* adsorbate-free Ir (111) facet, surface Ir atom (bonded to 9 Ir, and to C of the adsorbate; 0.2 Å above the adsorbate-free surface's top heavy atom) beside intact adsorbed CO, 0.98 nm⁻² coverage: RPBE ΔSCF on r2SCAN+rVV10 geometries Ir 4f7/2 XPS peak position on a Fermi-referenced binding-energy scale calibrated with one measured line 61.04 eV, Ir 4f7/2 CLS relative to the substrate component 0.23 eV